Calculated properties

crystal; case; method; remark; result
amorphous 5:1:3 indium-gallium-zinc oxide; "12 O atoms (those within 4 Å of the defect) at an O vacancy (charge 0; the missing O was bonded to 3 In; nearest metals In at 2.0 Å, Zn at 2.2 Å, In at 2.4 Å, In at 2.5 Å and In at 2.9 Å)"; r²SCAN; "not checked against measurements; a learned potential made the glass; the structure isn't a minimum in HSE06; it may ionize in a larger cell"; mean initial-state ΔEB(O 1s) relative to the same atoms with no defect 0.04 eV
W(001)/o-Hf₀.₅Zr₀.₅O₂/W(001) capacitor; model's 3 O atoms bonded to two Hf and two W in the orthorhombic Hf0.5Zr0.5O2 in a stack; PBEsol on r²SCAN geometries; "atoms' shifts narrowly missed their lab check; one small model of the interface; the shift's zero is unsure by a few tenths of an eV"; "mean initial-state O 1s binding-energy shift (relative to the mean line 3 to 5.5 Å from the metal in the orthorhombic Hf0.5Zr0.5O2) 0.74 eV; lowest initial-state O 1s binding-energy shift (relative to the mean line 3 to 5.5 Å from the metal in the orthorhombic Hf0.5Zr0.5O2) 0.70 eV; highest initial-state O 1s binding-energy shift (relative to the mean line 3 to 5.5 Å from the metal in the orthorhombic Hf0.5Zr0.5O2) 0.83 eV"
indium zinc oxide (amorphous, 1 In per 1 Zn); "12 O atoms (those within 4 Å of the defect) at an O vacancy (charge 0; the missing O was bonded to 3 In and 1 Zn; nearest metals Zn at 1.9 Å, In at 2.1 Å, In at 2.2 Å, In at 2.7 Å and Zn at 3.3 Å)"; r²SCAN; "not checked against measurements; a learned potential made the glass; the structure isn't a minimum in HSE06; it may ionize in a larger cell"; mean initial-state ΔEB(O 1s) relative to the same atoms with no defect 0.13 eV
InGaZnO₄ (amorphous, low density, 4.75 g/cm³); "13 O atoms (those within 4 Å of the defect) at an O vacancy holding one H (charge +1; as H on metal; the missing O was bonded to 2 In and 1 Ga; nearest metals Ga at 1.8 Å, In at 2.3 Å, In at 2.4 Å, Ga at 3.3 Å and Zn at 3.4 Å)"; r²SCAN; "not checked against measurements; a learned potential made the glass; without the cell's charged background, about 0.2 eV higher per unit of positive charge"; mean initial-state ΔEB(O 1s) relative to the same atoms with no defect 0.25 eV
amorphous 3:2:1 indium-gallium-zinc oxide; 102 O atoms, no defects, quench #2; r²SCAN; "not checked against measurements; a learned potential made the glass"; "mean initial-state ΔEB(O 1s) for the 11 sites with 3 In + 1 Ga coordination (zero at the mean of all O sites) 0.26 eV; mean initial-state ΔEB(O 1s) for the 9 sites with 3 In + 1 Zn coordination (zero at the mean of all O sites) 0.19 eV; O 1s XPS binding energy shift from the all-O average (initial-state approximation, mean of the 4 sites coordinated to 4 In) 0.05 eV; mean initial-state ΔEB(O 1s) for the 12 sites with 1 In + 2 Ga coordination (zero at the mean of all O sites) 0.13 eV; mean O 1s core-level binding-energy shift for the 3 sites with 1 In, 2 Ga and 1 Zn nearest neighbors (initial state, relative to the mean of all O sites) 0.18 eV; mean O 1s core-level binding-energy shift for the 11 sites with 1 In, 1 Ga and 1 Zn nearest neighbors (initial state, relative to the mean of all O sites) -0.49 eV"
amorphous In-Ga-Zn oxide (In:Ga:Zn = 2:1:2); "12 O atoms (those within 4 Å of the defect) at an O vacancy (charge +2; the missing O was bonded to 2 In and 1 Zn; nearest metals In at 2.1 Å, In at 2.4 Å, Zn at 2.7 Å, Ga at 3.1 Å and Zn at 3.4 Å)"; r²SCAN; "not checked against measurements; a learned potential made the glass; without the cell's charged background, about 0.2 eV higher per unit of positive charge"; mean initial-state ΔEB(O 1s) relative to the same atoms with no defect 0.33 eV
a-Al₂O₃ on a-InGaZn₄O₇; model's 2 O atoms bonded to two Al in the amorphous Al2O3 in a stack; PBEsol on HSE06 geometries; "atoms' shifts narrowly missed their lab check; one small model of the interface; includes this model's interface dipole"; "mean initial-state O 1s core-level shift (CLS), referenced to the average BE inside the a-InGaZn₄O₇ -1.53 eV; min. initial-state O 1s CLS (vs. a-InGaZn₄O₇ interior average) -2.13 eV; highest initial-state contribution to the oxygen 1s binding-energy shift relative to the mean line inside the a-InGaZn₄O₇ -0.93 eV"
amorphous In2O3; "13 O atoms (those within 4 Å of the defect) at an O vacancy (charge 0; the missing O was bonded to 4 In; nearest metals In at 1.6 Å, In at 1.8 Å, In at 2.4 Å, In at 2.5 Å and In at 3.7 Å)"; r²SCAN; "not checked against measurements; a learned potential made the glass"; mean initial-state ΔEB(O 1s) relative to the same atoms with no defect 0.04 eV
gallium zinc oxide (amorphous, 1 Ga per 2 Zn); "10 non-hydroxyl O atoms (those within 4 Å of the defect) at interstitial H (charge -1; as a hydroxyl; nearest metals Ga at 2.4 Å, Zn at 2.5 Å, Zn at 2.5 Å, Zn at 2.6 Å and Zn at 3.0 Å)"; r²SCAN; "not checked against measurements; a learned potential made the glass; it may ionize in a larger cell; metals trap two of the electrons, and in HSE06 such forms are almost never as stable as charge +1; without the cell's charged background, about 0.2 eV higher per unit of positive charge"; mean initial-state ΔEB(O 1s) relative to the same atoms with no defect -0.08 eV
a-SiO₂ on a-InGaZnO₄ (model 2); model's 4 O atoms bonded to three Ga in the amorphous InGaZnO4 in a stack; PBEsol on HSE06 geometries; "atoms' shifts narrowly missed their lab check; one small model of the interface"; "mean initial-state O 1s core-level shift (CLS), referenced to the average BE inside the a-InGaZnO₄ 0.02 eV; min. initial-state O 1s CLS (vs. a-InGaZnO₄ interior average) -0.13 eV; highest initial-state contribution to the oxygen 1s binding-energy shift relative to the mean line inside the a-InGaZnO₄ 0.16 eV"
indium gallium oxide (amorphous, 1 In per 1 Ga); "18 non-hydroxyl O atoms (those within 4 Å of the defect) at an O vacancy holding two H (charge +2; as one H on metal and a hydroxyl; the missing O was bonded to 1 In and 2 Ga; nearest metals Ga at 1.6 Å, In at 2.1 Å, Ga at 2.7 Å, Ga at 3.0 Å and In at 3.2 Å)"; r²SCAN; "not checked against measurements; a learned potential made the glass; without the cell's charged background, about 0.2 eV higher per unit of positive charge"; mean initial-state ΔEB(O 1s) relative to the same atoms with no defect 0.13 eV
amorphous 1:3:2 indium-gallium-zinc oxide; "11 non-hydroxyl O atoms (those within 4 Å of the defect) at interstitial H (charge +1; as a hydroxyl; nearest metals Ga at 2.3 Å, Zn at 2.4 Å, Zn at 2.7 Å, Zn at 2.7 Å and Ga at 3.2 Å)"; r²SCAN; "not checked against measurements; a learned potential made the glass; without the cell's charged background, about 0.2 eV higher per unit of positive charge"; mean initial-state ΔEB(O 1s) relative to the same atoms with no defect 0.16 eV
amorphous HfO2 between TaN(001) electrodes with 4.8 more O per nm²; model's 54 O atoms bonded to three Hf in the amorphous HfO2 in a stack; PBEsol on r²SCAN geometries; "atoms' shifts narrowly missed their lab check; one small model of the interface; the stack has a lower, rebuilt form; the shift's zero is unsure by a few tenths of an eV"; "average initial-state O 1s chemical shift referenced to the mean peak position in amorphous HfO₂ between 3 and 5.5 Å from the metal -0.03 eV; minimum initial-state O 1s core-level shift relative to the mean line in amorphous HfO₂ 3 to 5.5 Å from the metal -0.63 eV; maximum initial-state O 1s core-level shift relative to the mean line in amorphous HfO₂ 3 to 5.5 Å from the metal 0.53 eV"
indium zinc oxide (amorphous, 1 In per 3 Zn); "12 non-hydroxyl O atoms (those within 4 Å of the defect) at interstitial H (charge +1; as a hydroxyl; nearest metals Zn at 2.5 Å, Zn at 2.5 Å, Zn at 2.5 Å, Zn at 2.6 Å and Zn at 2.7 Å)"; r²SCAN; "not checked against measurements; a learned potential made the glass; without the cell's charged background, about 0.2 eV higher per unit of positive charge"; mean initial-state ΔEB(O 1s) relative to the same atoms with no defect 0.00 eV
amorphous HfO2 between TiN(001) electrodes with 5.2 more O per nm²; model's 51 O atoms bonded to three Hf in the amorphous HfO2 in a stack; PBEsol on r²SCAN geometries; "atoms' shifts narrowly missed their lab check; one small model of the interface; the stack has a lower, rebuilt form; the shift's zero is unsure by a few tenths of an eV"; "average initial-state O 1s chemical shift referenced to the mean peak position in amorphous HfO₂ between 3 and 5.5 Å from the metal -0.12 eV; minimum initial-state O 1s core-level shift relative to the mean line in amorphous HfO₂ 3 to 5.5 Å from the metal -0.88 eV; maximum initial-state O 1s core-level shift relative to the mean line in amorphous HfO₂ 3 to 5.5 Å from the metal 0.43 eV"
amorphous 5:1:6 indium-gallium-zinc oxide; "10 non-hydroxyl O atoms (those within 4 Å of the defect) at interstitial H (charge -1; as a hydroxyl; nearest metals Zn at 2.3 Å, Zn at 2.4 Å, Zn at 2.8 Å, Zn at 2.8 Å and In at 2.8 Å)"; r²SCAN; "not checked against measurements; a learned potential made the glass; it may ionize in a larger cell; metals trap two of the electrons, and in HSE06 such forms are almost never as stable as charge +1; includes a lasting rearrangement of the glass; without the cell's charged background, about 0.2 eV higher per unit of positive charge"; mean initial-state ΔEB(O 1s) relative to the same atoms with no defect 0.02 eV
amorphous 1:3:6 indium-gallium-zinc oxide; "13 O atoms (those within 4 Å of the defect) at an O vacancy holding one H (charge -1; as H on metal; the missing O was bonded to 1 In, 2 Ga and 1 Zn; nearest metals Ga at 1.7 Å, Ga at 1.7 Å, Zn at 1.9 Å, In at 2.6 Å and Ga at 3.2 Å)"; r²SCAN; "not checked against measurements; a learned potential made the glass; metals trap two of the electrons, and in HSE06 such forms are almost never as stable as charge +1; without the cell's charged background, about 0.2 eV higher per unit of positive charge"; mean initial-state ΔEB(O 1s) relative to the same atoms with no defect -0.16 eV
junction of amorphous HfO₂ and amorphous SiO₂ between TiN(001) slabs with its oxygen content raised by 1.7 atoms per square nanometer; model's 7 O atoms bonded to two Hf and one Si in the amorphous HfO2 in a stack; PBEsol on r²SCAN geometries; "atoms' shifts narrowly missed their lab check; one small model of the interface; the shift's zero is unsure by a few tenths of an eV"; "average initial-state O 1s chemical shift referenced to the mean peak position in amorphous HfO₂ between 3 and 5.5 Å from the metal 0.89 eV; minimum initial-state O 1s core-level shift relative to the mean line in amorphous HfO₂ 3 to 5.5 Å from the metal 0.66 eV; maximum initial-state O 1s core-level shift relative to the mean line in amorphous HfO₂ 3 to 5.5 Å from the metal 1.18 eV"
(001)Ge/HfO₂ structure; model's 44 O atoms bonded to three Hf in the amorphous HfO2 in a stack; PBEsol on HSE06 geometries; "atoms' shifts narrowly missed their lab check; one small model of the interface"; "mean initial-state O 1s core-level shift (CLS), referenced to the average BE inside the a-HfO₂ -0.08 eV; min. initial-state O 1s CLS (vs. a-HfO₂ interior average) -0.67 eV; highest initial-state contribution to the oxygen 1s binding-energy shift relative to the mean line inside the a-HfO₂ 0.36 eV"
amorphous 2:2:1 indium-gallium-zinc oxide; "11 O atoms (those within 4 Å of the defect) at interstitial H (charge -1; as H on metal; nearest metals Zn at 1.8 Å, In at 1.8 Å, Ga at 2.5 Å, Ga at 3.1 Å and In at 3.2 Å)"; r²SCAN; "not checked against measurements; a learned potential made the glass; usually not the lowest form at this charge; without the cell's charged background, about 0.2 eV higher per unit of positive charge"; mean initial-state ΔEB(O 1s) relative to the same atoms with no defect -0.27 eV
amorphous SiO₂ on the (2̄01) surface of β-Ga₂O₃; model's 4 O atoms bonded to one Ga and one Si in the amorphous SiO2 in a stack; PBEsol on HSE06 geometries; "atoms' shifts narrowly missed their lab check; one small model of the interface; includes this model's interface dipole"; "mean initial-state O 1s binding-energy shift (relative to the mean line inside the β-Ga2O3) -0.81 eV; lowest initial-state O 1s binding-energy shift (relative to the mean line inside the β-Ga2O3) -0.99 eV; highest initial-state O 1s binding-energy shift (relative to the mean line inside the β-Ga2O3) -0.49 eV"
amorphous 2:1:1 indium-gallium-zinc oxide; "12 O atoms (those within 4 Å of the defect) at an O vacancy (charge 0; the missing O was bonded to 2 In and 1 Ga; nearest metals Ga at 1.6 Å, In at 1.9 Å, In at 2.6 Å, Zn at 2.7 Å and Zn at 2.9 Å)"; r²SCAN; "not checked against measurements; a learned potential made the glass"; mean initial-state ΔEB(O 1s) relative to the same atoms with no defect 0.04 eV
Ga₂O₃ in the amorphous state; "12 O atoms (those within 4 Å of the defect) at an O vacancy (charge +2; the missing O was bonded to 4 Ga; nearest metals Ga at 2.1 Å, Ga at 2.2 Å, Ga at 2.3 Å, Ga at 2.4 Å and Ga at 3.3 Å)"; r²SCAN; "not checked against measurements; a learned potential made the glass; without the cell's charged background, about 0.2 eV higher per unit of positive charge"; mean initial-state ΔEB(O 1s) relative to the same atoms with no defect 0.33 eV
amorphous 10:1:1 indium-gallium-zinc oxide; "10 non-hydroxyl O atoms (those within 4 Å of the defect) at interstitial H (charge -1; as a hydroxyl; nearest metals In at 2.4 Å, In at 2.5 Å, In at 2.6 Å, In at 2.9 Å and In at 3.1 Å)"; r²SCAN; "not checked against measurements; a learned potential made the glass; it may ionize in a larger cell; metals trap two of the electrons, and in HSE06 such forms are almost never as stable as charge +1; without the cell's charged background, about 0.2 eV higher per unit of positive charge"; mean initial-state ΔEB(O 1s) relative to the same atoms with no defect -0.10 eV
amorphous 3:1:1 indium-gallium-zinc oxide; "12 O atoms (those within 4 Å of the defect) at an O vacancy holding one H (charge +1; as H on metal; the missing O was bonded to 3 In and 1 Ga; nearest metals Ga at 1.7 Å, In at 2.3 Å, In at 2.6 Å, In at 2.7 Å and In at 3.3 Å)"; r²SCAN; "not checked against measurements; a learned potential made the glass; without the cell's charged background, about 0.2 eV higher per unit of positive charge"; mean initial-state ΔEB(O 1s) relative to the same atoms with no defect -0.04 eV
amorphous 4:1:1 indium-gallium-zinc oxide; "13 non-hydroxyl O atoms (those within 4 Å of the defect) at interstitial H (charge +1; as a hydroxyl; nearest metals In at 2.7 Å, In at 2.8 Å, In at 2.9 Å, In at 3.0 Å and In at 3.1 Å)"; r²SCAN; "not checked against measurements; a learned potential made the glass; includes a lasting rearrangement of the glass; without the cell's charged background, about 0.2 eV higher per unit of positive charge"; mean initial-state ΔEB(O 1s) relative to the same atoms with no defect -0.03 eV
indium zinc oxide (amorphous, 1 In per 5 Zn); "10 non-hydroxyl O atoms (those within 4 Å of the defect) at interstitial H (charge -1; as a hydroxyl; nearest metals Zn at 2.4 Å, Zn at 2.5 Å, Zn at 2.5 Å, Zn at 2.6 Å and Zn at 2.7 Å)"; r²SCAN; "not checked against measurements; a learned potential made the glass; metals trap two of the electrons, and in HSE06 such forms are almost never as stable as charge +1; includes a lasting rearrangement of the glass; without the cell's charged background, about 0.2 eV higher per unit of positive charge"; mean initial-state ΔEB(O 1s) relative to the same atoms with no defect 0.04 eV
Al2O3 on In-terminated InAs(001); model's 6 O atoms bonded to four Al in the amorphous Al2O3 in a stack; PBEsol on HSE06 geometries; "atoms' shifts narrowly missed their lab check; one small model of the interface"; "mean initial-state O 1s core-level shift (CLS), referenced to the average BE inside the a-Al₂O₃ 0.26 eV; min. initial-state O 1s CLS (vs. a-Al₂O₃ interior average) -0.31 eV; highest initial-state contribution to the oxygen 1s binding-energy shift relative to the mean line inside the a-Al₂O₃ 0.77 eV"
amorphous-Al₂O₃/SnO(001) stack; model's 7 O atoms bonded to two Al in the amorphous Al2O3 in a stack; PBEsol on HSE06+D3(BJ) geometries; "atoms' shifts narrowly missed their lab check; one small model of the interface; includes this model's interface dipole"; "average O 1s binding-energy shift in the initial-state approximation, referenced to the mean of the oxygen atoms inside the SnO -1.62 eV; lowest initial-state shift ΔEB of the O 1s level relative to its mean in the interior of the SnO -2.36 eV; maximum O 1s BE shift in the initial-state approximation, referenced to the mean BE inside the SnO -1.22 eV"
HfO2/nitrided SiO2 on Si(001); model's 2 O atoms bonded to one Hf and one Si in the amorphous HfO2 in a stack; PBEsol on HSE06 geometries; "atoms' shifts narrowly missed their lab check; one small model of the interface; includes this model's interface dipole"; "average initial-state O 1s core-level shift relative to the mean binding energy inside the amorphous SiO₂ on the top surface of the channel -0.13 eV; minimum initial-state O 1s core-level shift relative to the mean binding energy inside the amorphous SiO₂ on the top surface of the channel -0.26 eV; max ΔBE_initial(O 1s) vs. the interior average of a-SiO₂ on the upper channel surface -0.01 eV"
indium zinc oxide (amorphous, 1 In per 2 Zn); "10 O atoms (those within 4 Å of the defect) at interstitial H (charge -1; as H on metal; nearest metals Zn at 1.7 Å, Zn at 1.8 Å, In at 2.1 Å, Zn at 3.1 Å and Zn at 3.7 Å)"; r²SCAN; "not checked against measurements; a learned potential made the glass; usually not the lowest form at this charge; without the cell's charged background, about 0.2 eV higher per unit of positive charge"; mean initial-state ΔEB(O 1s) relative to the same atoms with no defect -0.29 eV
a-Al₂O₃/1L-MoS₂ heterostructure; model's 15 O atoms bonded to four Al in the amorphous Al2O3 in a stack; PBEsol on HSE06+D3(BJ) geometries; "atoms' shifts narrowly missed their lab check; one small model of the interface"; "mean initial-state O 1s core-level shift (CLS), referenced to the average BE inside the a-Al₂O₃ 0.36 eV; min. initial-state O 1s CLS (vs. a-Al₂O₃ interior average) -0.05 eV; highest initial-state contribution to the oxygen 1s binding-energy shift relative to the mean line inside the a-Al₂O₃ 0.75 eV"